r2SCAN run on orthorhombic LiHf4Zn2Al17 (Cmmm) finished: net magnetic moment = 0.00 μB per atom
r2SCAN run on Rh4Pd4Zn6Te (P4mm) finished: net magnetic moment = 0.00 μB per atom
r2SCAN run on tetragonal Ti6ReOs4Bi (P4/mmm) finished: net magnetic moment = 0.00 μB per atom
r²SCAN+rVV10 run on rhombohedral TlAl3V4O16 (R-3) finished: net magnetic moment = 0.00 μB per atom
r²SCAN+U run on trigonal LaBe3CoAlO7 (P31c) finished: net magnetic moment = 0.00 μB per atom
r²SCAN+rVV10 run on Na2Ti5B12 (R-3m) finished: net magnetic moment = 0.00 μB per atom
r²SCAN+rVV10 run on trigonal K2Sc9Te10 (P-3m1) finished: net magnetic moment = 0.00 μB per atom
r2SCAN run on monoclinic CsAg2I3 (P21) finished: net magnetic moment = 0.00 μB per atom
PBEsol run on monoclinic Cs3TlLa4Ta4WO21 (Pm) finished: net magnetic moment = 0.00 μB per atom
HSE06+D3 run on rhombohedral CsSiBr3 (R3m) finished: net magnetic moment = 0.00 μB per atom
r2SCAN run on Ba6Ge5N2 (Pmmn) finished: net magnetic moment = 0.00 μB per atom
r²SCAN+rVV10 run on CuZn2InTe2Se2 (C2) finished: net magnetic moment = 0.00 μB per atom
r²SCAN+rVV10 run on NiAs-type magnesium polonide finished: net magnetic moment = 0.00 μB per atom
r2SCAN run on TiV2ZnC2 (R-3m) finished: net magnetic moment = 0.00 μB per atom
r2SCAN run on trigonal Y2Co3Si6 (P-3m1) finished: net magnetic moment = 0.00 μB per atom
HSE06 run on Zn15GeSe16 (I-43m) finished: net magnetic moment = 0.00 μB per atom